Calculated properties

[DFT-PBEsol] hexagonal lithium iodate in P6_3, uniaxial strain ε = +3% along [0001] (remark: without LO-TO splitting): highest phonon wavenumber at q = 0 (without LO–TO splitting) = 778 cm-1; vs observed: unstrained LiIO3 (P63): highest zone-centre phonon 848 cm⁻¹ (single crystal, E1 polar mode, Raman)
[DFT-PBE] W2Co3Si Laves phase: V/N = 12.1 A^3/atom
[DFT-PBE] tetragonal Sr3HfMoO7 in I4mm: E_f = -2.85 eV atom⁻¹
[DFT-PBE] tetragonal manganese mononitride in I-4m2, ε_biax = -1.5% in the (001) plane: strain component in the direction normal to (001) = 2.057 %
[PET-OMat-S (machine-learned potential)] gamma-molybdenum monocarbide in P-6m2, at 9 GPa: V/N = 10.1 A^3/atom
[DFT-PBE] corundum-type thallium(III) oxide: softest optical mode frequency at q = 0 (negative if unstable) = 68.67 cm-1
[PET-OMat-S (machine-learned potential)] monoclinic PtVGeSi in Pm, ε_biax = +3% in the (001) plane: V/N = 15.7 A^3/atom
[DFT-PBE] tetragonal Ru2Cu3 in I4/mmm, with the lattice vectors of Ru2Al3: nearest-neighbor distance averaged over all atoms = 2.590 Å, average distance from the Cu site to its 14 nearest neighbors = 2.797 Å